Calculations on monoclinic BaBiSe₃ (C2/m, no. 12) with HSE06 (remark: without LO-TO splitting) yield a highest zone-center phonon of 253 cm⁻¹.

Calculations on BaSrPdGa (R3m) (at 2 GPa) with HSE06 yield a theoretical band gap of 0.00 eV.

Calculations on orthorhombic Cd₂InPN₄ (Pmn2₁, no. 31) with HSE06 yield a theoretical band gap of 1.43 eV.

Calculations on orthorhombic Zr₂TiIr₂In₃ (Amm2, no. 38) with PET-OMat-S (machine-learned potential) yield a bulk modulus of 123 GPa.